According to r²SCAN+rVV10, the reaction Ru(chd)(CO)2* + H2 → RuH(CO)2(chd·H)* (and then RuC8H10O2 leaves to the gas) on TiN(111), with a full layer of O in the places of the next N, and H on one O in three, carrying the product of Ru(chd)(CO)3 → Ru(chd)(CO)2* + CO (simulation cell cross-section 0.93 nm²) (remark: not checked against measurements) has a ΔE_rxn (separated reactants → adsorbed products) of -0.49 eV, a net reaction energy with reactants and products at infinite separation of 0.50 eV and a product desorption energy of 0.98 eV.

At the transition-state theory on HSE06-D3(BJ)//r²SCAN+rVV10 level, the reaction O-[C3H9Si]* + Y(MeCp)3 → O-Y(MeCp)2* + [C3H9Si]MeCp (Y(MeCp)3 = tris(methylcyclopentadienyl)yttrium) at a full inhibitor layer of (dimethylamino)trimethylsilane (bound by SiMe3(NMe2) + H* → SiC3H9* + C2H7N; 2.5 per nm²) on a-HfO2 slab with 6.7 surface OH per nm² (1.19 nm² surface unit cell, gas-phase pressure of 10 Pa) (remark: not checked against measurements; from a constrained structure, not a true saddle; one patch of a glass that a learned potential made; the final products' energy is unknown; with estimated vibrations) shows a log10 of the net rate per site in s⁻¹ at 150 °C, ignoring competing reactions of -39.6, a log10 of the net rate per site in s⁻¹ at 250 °C, ignoring competing reactions of -32.7 and a log10 of the net rate per site in s⁻¹ at 350 °C, ignoring competing reactions of -27.9.